Simulation summary

r²SCAN+rVV10 run on α-cristobalite SiO2(101) with 4.9 single silanols per nm², band of the bend of OH bonded to Mo and Si (one mode per cell) at the reacting site after the step Mo(CO)6 → Mo(CO)5* + CO, 1.6 nm² cell (remark: such values missed their lab check in r2SCAN+rVV10; the product may have lower forms) finished: harm. freq. = 1129 1/cm, harmonic wavenumber ν̃ of the deuterated analogue (D instead of H) = 834 1/cm
r²SCAN run on amorphous-phase InGaZnO₄, O atom (bonded to 1 In, 1 Ga and 2 Zn; 3.80 Å from the defect) at interstitial H (charge -1; as a hydroxyl; nearest metals Zn at 2.4 Å, Ga at 2.5 Å, Ga at 2.7 Å, Zn at 2.9 Å and Zn at 2.9 Å) (remark: such values missed their lab check; a learned potential made the glass; it may ionize in a larger cell; metals trap two of the electrons, and in HSE06 such forms are almost never as stable as charge +1) finished: ¹⁷O quadrupolar coupling constant C_Q = -3.49 MHz, electric field gradient asymmetry parameter = 0.33